Calculated properties

[rev-vdW-DF2] Ba3PbO4 (space group P4mm) (remark: doubtful: the cell and its end members may not have kept one structure): E_mix (ref. PbO and BaO, both P4/nmm) = -3.858 meV per atom